Simulation summary

Within optB86b-vdW, the (100) surface of YGe (space group Pnma) (7.9 Å film) (remark: doubtful: it includes the strain energy of another functional's geometry) is found to have a γ_surf of 1.73 J/m2.
Within PET-OMat-S (machine-learned potential), the (010) surface of BeCdSe2 (space group Pmc21) (13.9 Å film) is found to have a γ_surf of 0.34 J/m2.